Simulation summary

Calculations on CH$_{3}$CH$_{2}$I(ads) → CH$_{3}$CHI(ads) + H(ads) on Ru(0001) at a CO precoverage of 9.8 nm⁻² (in-plane cell area 1.02 nm²) with RPBE//rev-vdW-DF2 (remark: any barrier to entering the layer is left out; further bonds break past the saddle) yield an apparent activation barrier, referenced to the gas-phase reactant of 2.01 eV.
Calculations on the reaction RhCl(CO)2* → RhCl(CO)* + CO* on Rh(211) precovered with 10.3 B per nm² (1.07 nm² cell) with rev-vdW-DF2 (remark: this method missed its lab check on clean surfaces' barriers) yield an apparent activation barrier, referenced to the gas-phase reactant of -3.83 eV and a transition-state energy relative to that on the clean surface, both referenced to the gas phase of 0.51 eV.
With RPBE//rev-vdW-DF2, we obtain for SiH$_{3}$CH$_{3}$* → SiH$_{2}$CH$_{3}$* + H* on Cl-precovered Co/Si-terminated CoSi(100) (8.5 Cl/nm²) (in-plane cell area 1.17 nm²) (remark: the surface itself rearranges) an apparent activation barrier, referenced to the gas-phase reactant of 2.02 eV.
With RPBE//rev-vdW-DF2, we obtain for the reaction PtCl2(CO)2* → PtCl2(CO)* + CO* on Si-terminated PtSi(011) (axes b < a < c) precovered with 15.8 Si per nm² (1.58 nm² cell) (remark: the search may have missed a lower arrangement of the layer; only an estimate, as no saddle converged) an apparent activation barrier, referenced to the gas-phase reactant of 0.33 eV.
Calculations on the reaction Si2H6* → SiH3SiH2* + H* on Ni/Si-terminated NiSi(010) (axes b < a < c) with rev-vdW-DF2 (remark: this method missed its lab check; further bonds break past the saddle) yield an apparent activation barrier, referenced to the gas-phase reactant of -1.31 eV.
With r2SCAN+rVV10//rev-vdW-DF2, we obtain for the elementary step Al(CH$_{3}$)$_{2}$Cl* → Al(CH$_{3}$)$_{2}$* + Cl* on IrAl(110) (Al/Ir termination, Ir precoverage 15.6 nm⁻²) (in-plane cell area 1.02 nm²) (remark: the same calculation in rev-vdW-DF2 missed its lab check on clean surfaces' barriers; the barrier may be far too high, as the path may not begin at the reactant's lowest pose) an apparent activation barrier, referenced to the gas-phase reactant of -2.27 eV.
Calculations on the reaction HCOOH* → HCO* + OH* on Ir(211) precovered with 1.6 hfac per nm² (1.82 nm² cell, hfac: hexafluoroacetylacetonate) with RPBE//rev-vdW-DF2 (remark: the barrier may be too high, as the path starts above the reactants' lowest state; any barrier to entering the layer is left out) yield an apparent activation barrier, referenced to the gas-phase reactant of 0.59 eV.
Calculations on the reaction MoCp(CO)2(NO)* → MoCp(CO)2* + NO* on Mo(110) precovered with 9.1 CO per nm² (in-plane cell area 1.75 nm²) with optB88-vdW//rev-vdW-DF2 (remark: the same calculation in rev-vdW-DF2 missed its lab check on clean surfaces' barriers; the barrier may be too high, as the path starts above the reactants' lowest state; the saddle has no imaginary mode on a rigid slab; a lower path, on which other bonds change too, may exist; any barrier to entering the layer is left out) yield an apparent activation barrier, referenced to the gas-phase reactant of -3.13 eV.
With RPBE//rev-vdW-DF2, we obtain for the reaction SiO* → O* + Si* on Si-terminated Mo3Si(110) precovered with 11.8 O per nm² (in-plane cell area 1.35 nm²) (remark: the layer has a lower arrangement that the search missed; the barrier may be too high, as the path starts above the reactants' lowest state; the saddle has no imaginary mode on a rigid slab; the surface itself rearranges; the layer rearranges into a higher form than its reference, and a lower one may exist; any barrier to entering the layer is left out) an apparent activation barrier, referenced to the gas-phase reactant of -0.19 eV.
Calculations on the cleavage of adsorbed SiH$_{3}$N(CH$_{3}$)$_{2}$ to adsorbed SiH$_{2}$N(CH$_{3}$)$_{2}$ plus adsorbed H on Ni-terminated δ-Ni$_{2}$Si(100) (b < a < c) precovered to 22.9 Ni per nm² (in-plane cell area 1.05 nm²) with rev-vdW-DF2 (remark: this method missed its lab check on clean surfaces' barriers) yield an apparent activation barrier, referenced to the gas-phase reactant of -2.63 eV and a transition-state energy relative to that on the clean surface, both referenced to the gas phase of -0.53 eV.
With RPBE//rev-vdW-DF2, we obtain for the reaction SiCl$_{4}$* → SiCl$_{3}$* + Cl* on Si-terminated NbSi$_{2}$(10-12) precovered with 9.1 Cl per nm² (in-plane cell area 1.53 nm²) (remark: the layer has a lower arrangement that the search missed; the barrier may be too high, as the path starts above the reactants' lowest state; the surface itself rearranges; counts from the reactant's rearranged layer; the top may be too high, as its layer is in a higher form than the reactant's; the search may have missed a lower arrangement of the layer; may include a further rebuilding of the surface; the barrier may be too low, as DFT didn't follow the whole path) an apparent activation barrier, referenced to the gas-phase reactant of 3.10 eV.
Calculations on H abstraction from cod, Cu(hfac)(cod)* → Cu(cyclo[CCH$_{2}$CH$_{2}$CHCHCH$_{2}$CH$_{2}$CH])(hfac)* + H*, on C$_{2}$H$_{5}$-covered (3.8 nm⁻²) θ-CuAl$_{2}$(001) terminated by Al (1.83 nm² cell, cod: 1,5-cyclooctadiene, hfac: hexafluoroacetylacetonate) with r2SCAN+rVV10//rev-vdW-DF2 (remark: the same calculation in rev-vdW-DF2 missed its lab check on clean surfaces' barriers; the barrier may be too high, as the path starts above the reactants' lowest state; the surface itself rearranges; the layer rearranges into a higher form than its reference, and a lower one may exist) yield an apparent activation barrier, referenced to the gas-phase reactant of -1.23 eV.